{"formula": "Zr2TiHfO8", "sg": "Imm2, orthorhombic", "xc": "HSE06 hybrid DFT", "energy of formation [eV per atom]": -3.5}
{"formula": "Ta5Cr", "sg": "C2/m, monoclinic", "case": "uniaxially strained by +2% along [001]", "xc": "DFT (PBEsol)", "density of states within about 0.2 eV of the Fermi level [states/eV per atom]": 1.216, "energy relative to the unstrained cell [meV/atom]": 3.723, "uniaxial stress, positive in tension [GPa]": 3.439}
{"formula": "Ti2WPt", "sg": "Fm-3m, cubic", "xc": "DFT (PBEsol)", "remark": "without LO-TO splitting", "top optical phonon [cm⁻¹]": 280}
{"formula": "Rb2AgRhH6", "sg": "P-3m1, trigonal", "case": "(0001) plane strained biaxially by -1.5%", "xc": "HSE12s", "calculated smallest direct gap [eV]": 3.456}